According to transition-state theory on HSE06-D3(BJ)//r²SCAN+rVV10, the reaction O-[C4H12NSi]* + Zr(NMe2)4 → O-Zr(NMe2)3* + [C4H12NSi]NMe2 (Zr(NMe2)4 = tetrakis(dimethylamido)zirconium) at a full inhibitor layer of bis(dimethylamino)dimethylsilane (bound by SiMe2(NMe2)2 + H* → SiC4H12N* + C2H7N; 2.1 per nm²) on amorphous SiO2 with 4.1 OH/nm² (1.45 nm² cell, gas at 10 Pa) (remark: not checked against measurements; an unconfirmed saddle; one patch of a glass that a learned potential made; the slab has a lower form; with estimated vibrations) has a log10 of the net rate per site in s⁻¹ at 150 °C, ignoring competing reactions of -23.2, a log10 of the net rate per site in s⁻¹ at 250 °C, ignoring competing reactions of -19.7 and a log10 of the net rate per site in s⁻¹ at 350 °C, ignoring competing reactions of -17.4.